## tetragonal SrScAu [P4/nmm, tetragonal]
r2SCAN results
D(EF): 1.14 per eV per atom

## monoclinic Sr8Mn2PtN8 [C2/m, monoclinic]
r2SCAN results
D(EF): 0.40 per eV per atom

## tetragonal SrTa2Nb2O6 [P4/mmm, tetragonal]
r2SCAN results
D(EF): 0.17 per eV per atom

## ZrGaGe [Cmcm]
r2SCAN results
D(EF): 0.40 per eV per atom

## triclinic IrCu7Zn4 [P-1, triclinic]
r2SCAN results
D(EF): 0.30 per eV per atom

## orthorhombic La6Pd5Ag [Immm, orthorhombic]
r2SCAN results
D(EF): 0.85 per eV per atom

## hexagonal SrAg6In4 [P-6, hexagonal]
r2SCAN results
D(EF): 0.40 per eV per atom

## triclinic AcPd4H6 [P1, triclinic]
r2SCAN results
D(EF): 0.12 per eV per atom

## hexagonal CaMnAl9 [P6_3/mmc, hexagonal]
r2SCAN results
D(EF): 0.38 per eV per atom

## monoclinic Rh8Pt2Al [C2/m, monoclinic]
r2SCAN results
D(EF): 1.14 per eV per atom

## cubic Li2CdPb [Fm-3m, cubic]
r2SCAN results
D(EF): 0.30 per eV per atom

## La2Pt4Ga3Ge [P-4m2]
r2SCAN results
D(EF): 0.50 per eV per atom

## tetragonal SrAg2SnSi [I4mm, tetragonal]
r2SCAN results
D(EF): 0.30 per eV per atom

## tetragonal NbPt6Al [P4/mmm, tetragonal]
r2SCAN results
D(EF): 0.21 per eV per atom

## tetragonal Zr2Co2Ag [P4/mbm, tetragonal]
r2SCAN results
D(EF): 0.68 per eV per atom

## orthorhombic TiAuGa [Immm, orthorhombic]
r2SCAN results
D(EF): 0.45 per eV per atom

## monoclinic BaMg3Al [P2_1/m, monoclinic]
r2SCAN results
D(EF): 0.54 per eV per atom

## rhombohedral MnPt3Sb8 [R-3, rhombohedral]
r2SCAN results
D(EF): 0.17 per eV per atom

## tetragonal La2RuCu3Ge4 [P-4m2, tetragonal]
r2SCAN results
D(EF): 0.44 per eV per atom

## orthorhombic La3GaN [Imma, orthorhombic]
r2SCAN+rVV10 results
D(EF): 0.47 per eV per atom

## tetragonal LaCo9Ga4 [I4/mcm, tetragonal]
r2SCAN results
D(EF): 0.83 per eV per atom

## hexagonal MnPtSi [P-6m2, hexagonal]
r2SCAN results
D(EF): 0.36 per eV per atom

## Cu2Au5Zn2 [C2/m]
r2SCAN results
D(EF): 0.28 per eV per atom

## Sc2Pt3In2 [C2/m]
r2SCAN results
D(EF): 0.48 per eV per atom